Task: estimate the r2SCAN result for Ru2Pt2NiAl5 [P4/mmm].
Answer: cell volume per atom 13.4 Å³/atom

Q: What does LDA give for CrCoB [Fmmm]?
A: The computed band gap Eg is 0.00 eV.

Task: estimate the HISS result for a neutral Nb vacancy in HfTa4Nb2C7 [P-1] (28-atom cell).
Answer: average DOS within approximately ±0.4 eV of the Fermi level 0.187 states/eV per atom

Q: What does r2SCAN give for a neutral Ga vacancy (site 2 of 3) in Y2MnNi3Ga4 [P-4m2] (30-atom cell)?
A: The average outward relaxation of the first-neighbor shell around the defect is -0.752 angstrom and the greatest distance moved by any host atom is 0.755 angstrom.

Task: estimate the r2SCAN result for the (010) surface of MgZn3O4 [P21/m] (4.5 Å film).
Answer: electron affinity χ 4.59 eV

Q: What does HSE06 give for TaCuZn2 [P4mm]?
A: The average DOS within approximately ±0.4 eV of the Fermi level is 0.318 states/eV per atom.

Task: estimate the r2SCAN+D3(BJ)-ATM result for HfAu5Zn4 [P4/mmm].
Answer: average DOS within approximately ±0.4 eV of the Fermi level 0.365 states/eV per atom

Q: What does r2SCAN give for a neutral O interstitial in In4NP2As [Amm2] (32-atom cell)?
A: The computed energy gap between occupied and unoccupied states is 0.000 eV.